Computed values

S substituting for O (next to 4 La) in La2NbO5 (I4/m) (1 in 20) was studied in DFT-PBEsol, where its cell parameter a equals 9.051 Å, its cell length c equals 6.283 Å, its ⟨d⟩ from the doped site to its 4 NNs equals 2.783 Å and its ΔV_atom/V_atom equals 5.763 %.
A sheet of Sb₂SSe₂ (R3̄m) (1 layer) was studied in HSE06+D3, where its EA equals 4.7 eV.